Simulation summary

At the r2SCAN+rVV10 level, the reaction O-H* + HfCpCl3 → O-HfCl3* + CpH (HfCpCl3 = trichloro(cyclopentadienyl)hafnium) on amorphous SiO2 surface with an OH density of 4.1 nm⁻² (supercell area of 1.45 nm²) (remark: this method missed its lab check on barriers; one patch of a glass that a learned potential made; the reference surface relaxed to a lower form; the slab has a lower form) shows a TS energy relative to separated reactants of -0.02 eV. According to r2SCAN+rVV10, an isolated slab of 4 cation layers cleaved from bulk rutile SnO2 (P42/mnm) along the (110) plane (double-sided adsorption, 1 NH3 per side per (2×1) cell of 43 Å²) (remark: not checked against measurements; sensitive to the arrangement of H) has an absolute difference in E_vac between the top and bottom surfaces of 0.00 eV and an ionization energy shift with respect to the bare film (referenced to the bulk band edge, average of both faces) of -1.98 eV. According to optB88-vdW//rev-vdW-DF2, Al(N(CH3)2)3* + TiBr4* → Al(N(CH3)2)3Br* + TiBr3* on the Al-terminated Al3Ti(110) surface (remark: the same calculation in rev-vdW-DF2 missed its lab check; the program warned about an electronic state) has an activation energy Ea (reference: reactants adsorbed separately) of 1.03 eV. According to r2SCAN+rVV10, the reaction Si (adatom) + Ga (top layer) → Si (top layer) + Ga (adatom) (an adatom's exchange into the top layer) on GaAs(110) clean surface (surface supercell of 1.35 nm²) (remark: not checked against measurements) has a reaction barrier of 0.86 eV and a reverse activation energy of 1.53 eV. At the LAK on r2SCAN geometries level, an O atom (bonded to 3 In; 3.45 Å from the defect) at an O vacancy holding one H (charge -1; as H on metal; the missing O was bonded to 1 In and 2 Zn; nearest metals Zn at 1.9 Å, In at 2.4 Å, Zn at 2.8 Å, Ga at 3.2 Å and Ga at 3.4 Å) in low-density a-InGaZnO4 (ρ = 5.24 g/cm³) (remark: such values missed their lab check; a learned potential made the glass; metals trap two of the electrons, and in HSE06 such forms are almost never as stable as charge +1) shows a ¹⁷O QCC (C_Q) of 4.44 MHz. At the HSE level, an O vacancy with added 2 H near the interface of amorphous HfO2 on amorphous InGaZn4O7 (1.8 Å into the amorphous HfO2 from interface 1) (remark: one site in one model; the defect moves or rebonds away from this site; a lower structure may be missing; the passivant doesn't stay bonded at the defect; not checked against measurements) shows a passivation reaction energy at the midgap Fermi level of amorphous InGaZn4O7, chemical potential set by H2 molecules (negative if exothermic) of -3.06 eV. At the RPBE ΔSCF on r2SCAN+rVV10 geometries level, an F atom (bonded to 3 Mo of the surface) of the adsorbed product of the step WF6 → WF5* + F* on (110) surface of molybdenum with a 2×1 superstructure of oxygen in threefold hollows at half-monolayer coverage (adsorbate coverage of 0.89 per nm²) (remark: its lab check passed, but had no case like this; the product may have lower forms) shows a BE(F 1s) relative to the Fermi edge with single-line experimental calibration of 684.33 eV. At the ωB97M-V/C-PCM//B3LYP-D4 level, peracetic acid-mediated oxidation of the Ge–H bond of Ge(SiH3)3-H (a molecular model of SiGe) in water (concerted oxidation with 3 additional explicit waters, etchant concentration 1 mol L⁻¹) (remark: this method missed its lab check; probably too high, as this functional overestimates saddles with a long O-O bond) shows a Gibbs free energy of the transition state (Ge–O and H–O formation, Ge–H and O–O cleavage) relative to the separated reactants at 25 °C of 138.6 kJ/mol. At the optB88-vdW//rev-vdW-DF2 level, the reaction Ta(Cp)* → Ta* + (Cp)* on Si-terminated TaSi2(10-12) (remark: the same calculation in rev-vdW-DF2 missed its lab check; the saddle has no imaginary mode on a rigid slab; DFT didn't follow the whole path; the top lies below the separated reactants or products) shows an activation energy from the adsorbed reactant of 2.25 eV. According to HSE, a near-interface Si dangling-bond defect backed by one N and two C at nitrided SiO2 on 4H-SiC(11-20) (0.6 Å into the 4H-SiC from interface 1, total charge 0, reaction: Si• + HCl → Si-Cl + H) (remark: one path at one site in one model; the products have a lower arrangement; not checked against measurements) has a reverse activation energy of 0.43 eV. At the DD-PBE0 on HSE06 geometries level, a Si vacancy in zincblende Si0.5Ge0.5 (ordered alloy, -1 charge state, S = 3/2, approximately Td symmetry) shows a total germanium spin population of 1.92 electrons and a total silicon spin population of 1.08 electrons. At the RPBE level, a single Mo adatom on Ru(0001) with Bi in a quarter of its top layer (remark: not checked against measurements; the adatom is metastable, as it's lower once it enters or rearranges the surface; the clean slab's structure differs between functionals; the added element's arrangement is assumed) shows an exchange diffusion barrier with a surface atom of 0.894 eV.